With HSE06, we obtain for interstitial O near the a-ZrO2/a-Al2O3 interface (in a-Al2O3 2.7 Å from interface 1, nearest neighbours 1 Al + 1 O when q = +2, 2 Al + 1 Zr when q = -2) (remark: one site in one model) a net spin magnetic moment in charge state 0 of 0.00 μB, a shortest bond length of the O atom, to O, charge state 0 of 1.433 Å and a partial charge of the oxygen atom from intrinsic atomic orbitals, charge state 0 of -0.45 e.
Calculations on an O vacancy with added 2 F near the interface of Si4O5N2 on Si(001) (0.6 Å into the Si from interface 2) with HSE06 (remark: one site in one model) yield a net spin magnetic moment in charge state +1 of 1 μB and a maximum Hirshfeld spin moment on a single atom (Si), charge state +1 of 0.48 μB.
Calculations on the arsenic vacancy near the interface between HfO2 and In-terminated InAs(001) (site 5.0 Å inside InAs from interface 1, where the upper (001) face of InAs, terminated by cations, meets HfO2, with 4 In nearest neighbours) with HSE06 (remark: one site in one model) yield a net spin magnetic moment in charge state 0 of 1 μB, a shortest In-In distance across the vacancy in charge state 0 of 3.11 Å and a maximum Hirshfeld spin moment on a single atom (In), charge state 0 of 0.36 μB.
With HSE06, we obtain for N_O near the a-Al2O3/a-InGaZnO4 interface (d = 2.6 Å from interface 2 into a-Al2O3, local coordination 2 × Al) (remark: one site in one model; its depth differs with its charge) a net spin magnetic moment in charge state +3 of 2 μB, a shortest interatomic distance from the N atom to a bonded neighbour, O, charge state +3 of 1.242 Å, a partial charge of the nitrogen atom from intrinsic atomic orbitals, charge state +3 of -0.09 e and a maximum Hirshfeld spin moment on a single atom (N), charge state +3 of 1.12 μB.
With HSE06, we obtain for an O vacancy with added 2 H near the interface of SiO2 on Si0.75Ge0.25(110) strained to Si (0.3 Å into the amorphous SiO2 from interface 1) (remark: one site in one model; the passivant doesn't stay bonded at the defect) a net spin magnetic moment in charge state +2 of 0.00 μB.
With HSE06, we obtain for V_O near the SiO2/Al0.25Ga0.75N interface on the polar faces of Al0.25Ga0.75N (1.8 Å from interface 2 into the amorphous SiO2, N-polar (000-1) Al0.25Ga0.75N/SiO2 interface, site with 1 Ga + 1 Si neighbours) (remark: one site in one model) a net spin magnetic moment in charge state 0 of 0.00 μB and a shortest Si-Ga distance across the vacancy in charge state 0 of 2.49 Å.
With HSE06, we obtain for H_i close to the Si(111)–Si3N4 boundary (d = 0.3 Å into Si from interface 1, N-bonded (1) for q = +1, Si-bonded (1) for q = -1) (remark: one site in one model; its depth differs with its charge) a net spin magnetic moment in charge state +1 of 0.00 μB, a shortest interatomic distance from the H atom to a bonded neighbour, N, charge state +1 of 1.014 Å and a partial charge of the hydrogen atom from intrinsic atomic orbitals, charge state +1 of 0.31 e.
With HSE06, we obtain for an O vacancy with added H and OH near the interface of GeO2 on Ge(001) (0.4 Å from interface 1 on the amorphous GeO2 side) (remark: one site in one model) a net spin magnetic moment in charge state +2 of 0.00 μB.
Calculations on H_i close to the Si(110)–SiO2 boundary (bonded to 1 Si (charge +1) or 1 Si (charge -1), 0.3 Å into Si from interface 1) with HSE06 (remark: one site in one model) yield a net spin magnetic moment in charge state +1 of 0.00 μB, a shortest interatomic distance from the H atom to a bonded neighbour, Si, charge state +1 of 1.479 Å and a partial charge of the hydrogen atom from intrinsic atomic orbitals, charge state +1 of -0.08 e.
With HSE06, we obtain for a Si vacancy with added H near the interface of amorphous SiO2 on amorphous InGaZnO4 (1.8 Å into the amorphous SiO2 from interface 1) (remark: one site in one model) a net spin magnetic moment in charge state 0 of 1 μB, a shortest interatomic distance from the H atom to a bonded neighbour, O, charge state 0 of 0.979 Å, a partial charge of the hydrogen atom from intrinsic atomic orbitals, charge state 0 of 0.40 e and a maximum Hirshfeld spin moment on a single atom (O), charge state 0 of 0.51 μB.
Calculations on a phosphorus vacancy near the interface of Al2O3 with the In-terminated (001) surface of InP (1.9 Å into the InP from interface 2, the lower cation-terminated (001) face of InP against Al2O3, at a site bonded to 4 In) with HSE06 (remark: one site in one model) yield a net spin magnetic moment in charge state 0 of 1 μB, a shortest In-In distance across the vacancy in charge state 0 of 3.01 Å and a maximum Hirshfeld spin moment on a single atom (In), charge state 0 of 0.25 μB.
Calculations on Si on Ga's site with added H near the interface of Al2SiO5 on GaN(0001) (Ga-face GaN(0001)/Al2SiO5, interface no. 1, 3.5 Å on the GaN side) with HSE06 (remark: one site in one model; the passivant doesn't stay bonded at the defect) yield a net spin magnetic moment in charge state +1 of 1 μB and a maximum Hirshfeld spin moment on a single atom (H), charge state +1 of 0.34 μB.
With HSE06, we obtain for N on O's site near the interface of amorphous HfO2 on amorphous InGa3Zn2O8 (1.9 Å into the amorphous HfO2 from interface 1, at a site bonded to 3 Hf + 1 Zn) (remark: one site in one model) a net spin magnetic moment in charge state +5 of 0.00 μB, a shortest interatomic distance from the N atom to a bonded neighbour, O, charge state +5 of 1.221 Å and a partial charge of the nitrogen atom from intrinsic atomic orbitals, charge state +5 of 0.35 e.
Calculations on a Ga vacancy near the interface of Al2O3 on As-terminated In0.5Ga0.5As(001) (8.3 Å into the In0.5Ga0.5As from interface 1, the upper As-terminated (001) face of In0.5Ga0.5As against Al2O3, at a site bonded to 4 As) with HSE06 (remark: one site in one model; the defect moves or rebonds away from this site) yield a net spin magnetic moment in charge state +1 of 0.00 μB and a shortest As-As distance across the vacancy in charge state +1 of 2.48 Å.
Calculations on V_O near the orthorhombic HfO2(100)/amorphous Al2O3 interface (at a depth of 0.1 Å in amorphous Al2O3 from interface 2, with 2 Al and 2 Hf nearest neighbors) with HSE06 (remark: one site in one model) yield a net spin magnetic moment in charge state +2 of 0.00 μB and a shortest Al-Hf distance across the vacancy in charge state +2 of 3.15 Å.
Calculations on an Al vacancy near the interface of pseudomorphic Al0.25Ga0.75N on GaN(0001) (3.5 Å into the Al0.25Ga0.75N from interface 2, the N face, (000-1), of GaN against Al0.25Ga0.75N, at a site bonded to 4 N) with HSE06 (remark: one site in one model) yield a net spin magnetic moment in charge state -3 of 0.00 μB and a shortest N-N distance across the vacancy in charge state -3 of 3.52 Å.